{"formula": "Bi3Sb3Se5S4", "case": "isolated sheet", "xc": "PBE", "IP [eV]": 5.69}
{"formula": "NiFeB2", "sg": "No. 119", "xc": "SevenNet-0 (machine-learned potential)", "volume per atom [Å³/atom]": 8.1}